| formula | symmetry | case | theory | remark | result |
|---|---|---|---|---|---|
| CdBi$_{2}$S$_{4}$ | R$\bar{3}$m | -1.5% uniaxial deformation along [1$\bar{1}$00] | MACE-MPA-0+D3(BJ) (machine-learned potential) | - | energy relative to the unstrained cell 1.130 meV/atom; uniaxial stress, positive in tension -0.993 GPa |
| W$_{3}$S$_{2}$Se$_{2}$Te$_{2}$ | P3m1 | (0001) plane strained biaxially by -1% | vdW-DF-cx | - | energy relative to the unstrained cell 3.117 meV/atom; mean in-plane stress, positive in tension -2.317 GPa |
| silver lanthanum tungstate (LaAgW$_{2}$O$_{8}$) | I$\bar{4}$ | +1.5% [110] uniaxial strain, lateral dimensions fixed | r2SCAN | - | energy relative to the unstrained cell 0.987 meV/atom; uniaxial stress, positive in tension 1.916 GPa |
| L21 GdAg$_{2}$In | - | sheared by +4.5% between the [110] and [001] axes | PET-OMat-S (machine-learned potential) | - | energy relative to the unstrained cell 4.608 meV/atom; shear stress 1.514 GPa |
| CoPt2Cu2 | P-3m1 | +2.4% uniaxial strain along [0001], other dimensions held | PET-OMat-S (machine-learned potential) | - | energy relative to the unstrained cell 6.884 meV/atom; uniaxial stress, positive in tension 6.613 GPa |
| ZrNiGe | Pnma | -1% uniaxial deformation along [010] | MACE-MPA-0 (machine-learned potential) | - | energy relative to the unstrained cell 0.648 meV/atom; uniaxial stress, positive in tension -1.317 GPa |
| cesium hexafluoroplatinate(IV) (Cs$_{2}$PtF$_{6}$) | P$\bar{3}$m1 | sheared by +1.5% between the [1$\bar{1}$00] and [11$\bar{2}$0] axes | PBEsol | - | energy relative to the unstrained cell 0.381 meV/atom; shear stress 0.210 GPa |
| Pb3SnS2Se2 | Pmm2 | +1.5% uniaxial strain along [100] | PBEsol | - | energy relative to the unstrained cell 0.900 meV/atom; uniaxial stress, positive in tension 0.755 GPa |
| Hf$_{3}$ZrPd$_{4}$Ge$_{4}$ | Cm | +1% [100] uniaxial strain, lateral dimensions fixed | PET-OMat-S (machine-learned potential) | - | energy relative to the unstrained cell 1.006 meV/atom; uniaxial stress, positive in tension 1.826 GPa |
| Fe3CoPt2 | P2/m | -3.6% biaxial strain in the (010) plane | PET-OMat-S (machine-learned potential) | - | energy relative to the unstrained cell 28.20 meV/atom; mean in-plane stress, positive in tension -9.717 GPa |
| ilmenite-type zinc metatitanate | - | -1% uniaxial deformation along [0001] | r2SCAN | - | energy relative to the unstrained cell 0.858 meV/atom; uniaxial stress, positive in tension -2.147 GPa |
| Bi3SbV4O16 | P2 | +1.6% biaxial strain in the (100) plane | r2SCAN | - | energy relative to the unstrained cell 2.247 meV/atom; mean in-plane stress, positive in tension 1.894 GPa |
| Zr2TiPtS8 | P2/m | +1.2% uniaxial strain along [010] | rev-vdW-DF2 | - | energy relative to the unstrained cell 1.168 meV/atom; uniaxial stress, positive in tension 1.609 GPa |
| AlGa$_{2}$N$_{3}$ | Cmc2$_{1}$ | -1.5% uniaxial deformation along [001] | PET-OMAD-S (machine-learned potential) | - | energy relative to the unstrained cell 2.618 meV/atom; uniaxial stress, positive in tension -4.948 GPa |
| In$_{5}$AlP$_{4}$Sb$_{2}$ | Cm | -0.5% uniaxial deformation along [010] | r2SCAN | - | energy relative to the unstrained cell 0.191 meV/atom; uniaxial stress, positive in tension -0.433 GPa |
| RuCo2NiAl4 | P4/mmm | +1.2% biaxial strain in the (100) plane | SevenNet-0 (machine-learned potential) | - | energy relative to the unstrained cell 1.608 meV/atom; mean in-plane stress, positive in tension 1.800 GPa |
| Mn$_{2}$Co$_{4}$AlGe | P4/mmm | -1.5% uniaxial deformation along [001] | PET-OMat-S (machine-learned potential) | - | energy relative to the unstrained cell 1.583 meV/atom; uniaxial stress, positive in tension -2.859 GPa |
| Li$_{2}$ZnTi$_{3}$O$_{8}$ | P2$_{1}$3 | (001) plane strained biaxially by -0.8% | rigid-ion Morse (force field) | - | energy relative to the unstrained cell 0.770 meV/atom; mean in-plane stress, positive in tension -1.480 GPa |
| In$_{3}$GaSe$_{3}$S | R3m | sheared by +2.4% between the [11$\bar{2}$0] and [0001] axes | rev-vdW-DF2 | - | energy relative to the unstrained cell 0.482 meV/atom; shear stress 0.227 GPa |
| cubic quadruple perovskite SrMn$_{7}$O$_{12}$ | - | (001) plane strained biaxially by -2% | SevenNet-0 (machine-learned potential) | - | energy relative to the unstrained cell 3.500 meV/atom; mean in-plane stress, positive in tension -2.799 GPa |
| B19 WIr | - | sheared by +2.25% between the [001] and [100] axes | CHGNet 0.3.0 (machine-learned potential) | - | energy relative to the unstrained cell 0.895 meV/atom; shear stress 0.773 GPa |
| Fe$_{2}$Ni$_{7}$ | P$\bar{6}$2m | (10$\bar{1}$0) plane strained biaxially by -2.4% | PET-OMat-S (machine-learned potential) | - | energy relative to the unstrained cell 15.11 meV/atom; mean in-plane stress, positive in tension -9.619 GPa |
| UMn$_{2}$Ge$_{2}$ | I4/mmm | (001) plane strained biaxially by +2.4% | HISS | doubtful | energy relative to the unstrained cell 8.915 meV/atom; mean in-plane stress, positive in tension 3.115 GPa |
| Sc$_{3}$P$_{2}$Bi | P6$_{3}$/mmc | -4.5% [0001] uniaxial strain, lateral dimensions fixed | PET-OMat-S (machine-learned potential) | - | energy relative to the unstrained cell 21.50 meV/atom; uniaxial stress, positive in tension -7.345 GPa |
| gamma-bismuth stannate | - | -1% uniaxial deformation along [110] | PET-MAD-S 1.6+D3(BJ) (machine-learned potential) | - | energy relative to the unstrained cell 0.837 meV/atom; uniaxial stress, positive in tension -2.009 GPa |
| Cr$_{4}$CoNiB$_{4}$ | Pmmm | +2% biaxial (100) strain at constant perpendicular cell length | MACE-MPA-0 (machine-learned potential) | - | energy relative to the unstrained cell 13.80 meV/atom; mean in-plane stress, positive in tension 11.89 GPa |
| Mg$_{2}$LaTaO$_{6}$ | R$\bar{3}$ | +3% uniaxial deformation along [11$\bar{2}$0] | N12 | - | energy relative to the unstrained cell 7.411 meV/atom; uniaxial stress, positive in tension 6.601 GPa |
| Zr$_{3}$GeO$_{8}$ | I$\bar{4}$2m | -0.8% uniaxial deformation along [001] | r2SCAN | - | energy relative to the unstrained cell 0.750 meV/atom; uniaxial stress, positive in tension -2.420 GPa |
| antimony trisulfide (Sb$_{2}$S$_{3}$) | - | 2D form, uniaxial ε = +1.6% along the shortest lattice translation | PBEsol | - | energy relative to the unstrained cell 1.400 meV/atom; uniaxial stress, positive in tension 0.676 N/m |
| silica (SiO$_{2}$) | P6$_{2}$22 | -1.6% uniaxial deformation along [0001] | non-SCC DFTB (tight binding) | - | energy relative to the unstrained cell 0.989 meV/atom; uniaxial stress, positive in tension -1.492 GPa |
| Mg$_{6}$SnSiNF | F$\bar{4}$3m | -1.6% uniaxial deformation along [111] | HSE06 | - | energy relative to the unstrained cell 1.556 meV/atom; uniaxial stress, positive in tension -1.938 GPa |
| orthorhombic perovskite bismuth indate | Pna2$_{1}$ | (100) plane strained biaxially by +0.75% | PET-MAD-S 1.6 (machine-learned potential) | - | energy relative to the unstrained cell 0.643 meV/atom; mean in-plane stress, positive in tension 0.964 GPa |